Calculated properties

orthorhombic CdSb (Pbca), (010)-oriented surface, 8.3 Å thin film by MACE-MPA-0+D3(BJ) (machine-learned potential) -> surface energy 0.58 J/m2
monoclinic Sn2Ca2SiGeO10 (C2) by PBEsol -> mean electron effective mass 0.38 m_e